| Compound | Space group | Case | Functional | Result |
|---|---|---|---|---|
| Sc3SbSe2 | C2/c | (10-1) surface | r²SCAN | vacuum work function 3.39 eV |
| ilmenite ZnSnO3 | - | - | r²SCAN | energy gain upon hole self-trapping 0.31 eV; separation between the STH level and the top of the valence band 1.19 eV; O-centered hole polaron level depth 1.19 eV |